Simulation summary

Hf2TeSeS2, sheet; DFT-PBE (remark: doubtful: it includes the strain energy of another functional's geometry); energy of mixing from HfSeS and HfTeS as such sheets 0.845 meV/atom